Calculated properties

r2SCAN meta-GGA predicts that Rh2BaLiAs2 (space group P-3m1, no. 164) has an E_form of -0.88 eV per atom. r2SCAN meta-GGA predicts that AgYS2 (space group Imma, no. 74) has an E_form of -1.54 eV per atom. r2SCAN+rVV10 predicts that PbPF7 (space group P-1, no. 2) has an E_form of -2.82 eV per atom. r2SCAN meta-GGA predicts that InRh4Sc5 (space group P4/mmm, no. 123) has an E_form of -0.96 eV per atom. r2SCAN meta-GGA gives Ca5AgGa2 (space group I4/mcm) an E_form of -0.36 eV per atom. r2SCAN meta-GGA gives OsSr2O5 (space group Pnma, no. 62) an E_form of -2.26 eV per atom. r2SCAN meta-GGA gives cubic perovskite RbPbF3 (space group Pm-3m) an E_form of -2.64 eV per atom. r2SCAN+U gives CeTl2CsF6 (space group P21/c, no. 14) an E_form of -3.08 eV per atom. r2SCAN+U gives VCr2InO6 (space group R3, no. 146) an E_form of -2.26 eV per atom. r2SCAN meta-GGA predicts that orthorhombic PdTi martensite has an E_form of -0.55 eV per atom. r2SCAN+rVV10 gives CuTl2LiSe4 (space group I-4, no. 82) an E_form of -0.50 eV per atom. r2SCAN meta-GGA predicts that Cu3K7O8 (space group P-1, no. 2) has an E_form of -1.22 eV per atom. r2SCAN meta-GGA gives Cu6TlO8Cl (space group Fm-3m, no. 225) an E_form of -0.79 eV per atom. r2SCAN meta-GGA gives Zn9Au2Ba (space group I41/amd, no. 141) an E_form of -0.29 eV per atom. r2SCAN meta-GGA predicts that In2LaCa (space group Fm-3m, no. 225) has an E_form of -0.62 eV per atom. r2SCAN+rVV10 predicts that Ag3Na2Br8 (space group C2/m, no. 12) has an E_form of -0.71 eV per atom.